We ran DFT-r2SCAN on orthorhombic Rh$_{2}$AgSc$_{3}$Ge$_{3}$ (#38) and found that its V/N is 17.0 Å^3/atom.
When neutral Zr on the Hf site (Zr$_\text{Hf}$) in trigonal Zr$_{2}$HfS$_{4}$Se$_{2}$ (#164) (63-atom simulation cell) is calculated with DD-r2SCANH, the calculated largest gap near E$_{F}$ is 1.413 eV and the calculated energy of the lowest unoccupied state relative to the highest occupied state is 1.413 eV.
We ran PET-OMat-S+D3(BJ) (machine-learned potential) on a neutral Al vacancy (site 1 of 2) in Ga3Al2As4Sb (Cm) (30-atom cell, from the pure elements) and found that its formation energy E$_{f}$ is 2.90 eV.
We ran TM on Sb at the Te position (Sb$_\text{Te}$) in trigonal RbCsTeSe (#156) (1 in every 9 substituted) (remark: doubtful: it includes the strain energy of another functional's geometry) and found that its substitutional energy is 1.56 eV.